Simulation summary

Y3NiZn2Al3 [P-62m] was studied in HSE, where its calculated band gap equals 0.0 eV.
cubic Al1 Sb1 [F4̄3m] was studied in GW (G0W0 from r²SCAN), where its calculated band gap equals 1.9 eV. Experiment gives it a band gap of 1.58 eV (indirect).
Within HSE, VCr2S6 [P-31m] is found to have a calculated band gap of 0.0 eV.
Within WC, trigonal Al3 As2 Bi1 [P3m1] (cell parameters taken from Al₃As₂Sb) (remark: doubtful: the gap is so narrow that the bands may be crossed or inverted) is found to have a calculated band gap of 0.0 eV.
Within DD-RSH-CAM, cubic Co1 Si1 V1 [F4̄3m] (+2.4% (001) biaxial strain) is found to have a calculated band gap of 1.1 eV.
monoclinic Al1 O4 W1 [C2/m] ((001) biaxial strain, ε∥ = +2%, ε⊥ = 0) was studied in DD-r²SCANH, where its calculated band gap equals 2.8 eV.
monoclinic In1 Se1 [C2/m] (+1.5% (100) biaxial strain) was studied in DSH, where its calculated band gap equals 1.9 eV. In the lab, unstrained In1 Se1 (γ, R3m) shows a band gap of 1.26 eV (single crystal, 300 K, direct).
Within HSE, AgPN2 [I-42d] (at 4 GPa) is found to have a calculated band gap of 3.5 eV.
Within HSE, tetragonal In2 Li1 Sb1 Te2 [I4̄m2] (+1.5% (110) biaxial strain) is found to have a calculated band gap of 1.0 eV.
Within HSE, In2Al2SbAs3 [P-4m2] is found to have a calculated band gap of 1.0 eV.
KGeSb [R3m] was studied in r²SCAN+D3(BJ), where its calculated band gap equals 0.6 eV.
Within HSE, HfTaAg [P4/nmm] is found to have a calculated band gap of 0.0 eV.
Within TASK, monoclinic F1 I1 O2 [Cc] ((010) biaxial strain, ε∥ = +3%, ε⊥ = 0) is found to have a calculated band gap of 3.2 eV.
Within RS-DDH, orthorhombic Cs1 H1 Se1 [Ama2] is found to have a calculated band gap of 4.8 eV.
Within HSE, monoclinic Al2 As2 In3 N1 P2 [Cm] is found to have a calculated band gap of 0.4 eV.
Within GGA-PBEsol, orthorhombic Au5 V1 [Amm2] is found to have a calculated band gap of 0.0 eV.